First-principles data

Task: estimate the r2SCAN, for its lowest face result for Ba4Nb3O10 (space group I4/mmm).
Answer: surface energy 0.48 J/m^2

Task: estimate the r2SCAN+rVV10, for its lowest face result for Rb2PtAs2 (space group Cmcm).
Answer: surface energy 0.32 J/m^2 and E_vac − E_VBM for this surface 1.44 eV

Q: What does r2SCAN+rVV10, for its lowest face give for RbInSb (space group C2/m)?
A: The surface energy is 0.25 J/m^2 and the E_vac − E_VBM for this surface is 2.46 eV.